Computed values

Formula & Space group & Method & Y 4d electron count per atom (filled states) & Yttrium 4d band centre (filled states only, Fermi level at zero) [eV] & Ru 4d electron count per atom (filled states) & Ruthenium 4d band centre (filled states only, Fermi level at zero) [eV] & P 3p electron count per atom (filled states) & Phosphorus 3p band centre (filled states only, Fermi level at zero) [eV] \\
\hline
P2 Ru4 Y1 & #136 & r²SCAN & 2.2 & -3.08 & 7.2 & -3.06 & 3.4 & -5.29 \\